{"formula": "Ti4Rh3", "sg": "R-3", "xc": "DFT-r2SCAN", "crystal density [g/cm3]": 8.01, "decomposition energy (negative if stable) [meV per atom]": 37, "cohesive energy [eV per atom]": 5.72, "N(EF) [per eV per atom]": 0.90}
{"formula": "Bi4Pb7Se13", "sg": "C2/m, monoclinic", "xc": "AMSET without the carriers' screening of phonons (r2SCAN's bands fitted to HSE06's, with spin-orbit coupling)", "fraction of electron scattering due to polar phonons in the pure crystal at 600 K [%]": 93, "n-type PF_max at 600 K (AMSET, best axis) [μW/(cm K²)]": 6.4, "AMSET n-type conductivity at 600 K for n = 10¹⁹ cm⁻³ [S/cm]": 103, "μn from AMSET at 600 K and 10¹⁹ electrons/cm³ [cm² V⁻¹ s⁻¹]": 64}
{"formula": "cubic TaKO3", "xc": "G0W0@r2SCAN", "electron complexity factor (G0W0)": 2.1, "G₀W₀ conduction-band effective mass in the light-mass direction [m_e]": 0.47, "electron effective mass m* from one-shot GW along the axis of largest mass [m_e]": 0.47, "assured G₀W₀ conduction-band complexity factor": 2.1, "assured DOS mass md* for electrons from G₀W₀ [m_e]": 0.76}
{"formula": "TaSc3O7", "sg": "Cm, monoclinic", "case": "temperature: 300", "xc": "Boltzmann equation in the hybrid HSE06", "average κL at 300 K (HSE06, BTE) [W/m·K]": 2.85, "HSE06 average phonon linewidth-to-frequency ratio at 300 K [%]": 7.4, "fractional contribution of the wave-like channel to κph at T = 300 K (BTE, HSE06 force constants) [%]": 21.06}
{"formula": "Sc2PoS2", "sg": "Immm, orthorhombic", "xc": "r2SCAN+rVV10", "B0 [GPa]": 54}
{"formula": "Nb5As4Se", "sg": "P-6m2, hexagonal", "xc": "DFT-PBEsol", "formation energy from the elements [eV per atom]": -0.76}
{"formula": "AlSrLiSb2", "sg": "P3m1, trigonal", "xc": "DFT-r2SCAN", "B0 [GPa]": 40}
{"formula": "ordered Sb2Te0.5S2.5", "sg": "Pmn2_1, orthorhombic", "xc": "r2SCAN+D4", "net magnetic moment μ [μB/atom]": 0.00}
{"formula": "Al4CuO8H3", "sg": "R-3m, rhombohedral", "xc": "DFT-r2SCAN", "remark": "without LO-TO splitting", "maximum zone-center phonon frequency (no LO-TO splitting) [cm⁻¹]": 1980}
{"formula": "hexagonal TiBaO3 (11-21) surface", "xc": "DFT-r2SCAN", "surface energy [J m⁻²]": 1.31}
{"formula": "VCo2Sb", "sg": "Fm-3m, cubic", "xc": "DFT-r2SCAN", "formation energy from the elements [eV per atom]": -0.04}
{"formula": "YGe4", "sg": "Cmmm, orthorhombic", "xc": "DFT-r2SCAN", "B0 [GPa]": 80}